First-principles data

ordered In0.5Ga0.5Te in R-3m by MACE-MPA-0 (machine-learned potential) -> atomic volume 28.4 Å³/atom